formula & symmetry & functional & cell volume per atom [A^3/atom] \\
\hline
tetragonal AuBGeS$_4$ & No. 82 & DFT-r2SCAN & 19.6 \\